DFT results

Q: What does hybrid DFT (HSE06) give for the complex formed by a C dopant on an O site and a Ti dopant on a Hf site in ordered Hf0.5Zr0.5O2 in Pc (polar orthorhombic phase, Hf and Zr in alternate (001) planes, charge -1, spin 1/2, on the O site with 2 Hf and 1 Zr at a mean 2.11 Å, about C1 symmetry, nucleus: O with 2 Zr at 2.03 to 2.15 Å and 1 Hf at 2.11 Å, 2.93 Å from the atom with the most spin) (remark: this charge is never the stable one)?
A: The ¹⁷O hyperfine coupling (Axx + Ayy + Azz)/3 is -8.66 MHz, the anisotropic ¹⁷O hyperfine coupling constant b (A∥ = a + 2b) is -2.73 MHz, the ¹⁷O quadrupole coupling constant is 1.65 MHz, the asymmetry parameter η is 0.85, the N↑ − N↓ in the atom's Voronoi cell is 0.017 electrons and the PAW-sphere s spin population of the atom is 0.001 electrons.

Q: What does PBEsol on HSE06 geometries give for the complex formed by a Lu dopant on a Hf site and an interstitial Cu atom in monoclinic hafnium dioxide (charge +1, spin 1/2, about C1 symmetry, nucleus: O with 1 Cu at 1.91 Å, 2 Hf at 2.11 to 2.18 Å and 1 Lu at 2.25 Å, 1.91 Å from the atom with the most spin)?
A: The ¹⁷O hyperfine coupling (Axx + Ayy + Azz)/3 is -33.6 MHz, the anisotropic ¹⁷O hyperfine coupling constant b (A∥ = a + 2b) is -18.8 MHz, the ¹⁷O quadrupole coupling constant is -4.07 MHz and the N↑ − N↓ in the atom's Voronoi cell is 0.114 electrons.